First-principles data

GGA-PBEsol gives Zn2SeS (Pmc21) a hole mass (harmonic mean over directions) of 0.352 m_e and a median energy of the optical transitions of 5.633 eV. rev-vdW-DF2 predicts that trigonal GeSc₄Se₇ (P-3m1) has a hole mass (harmonic mean over directions) of 0.564 m_e.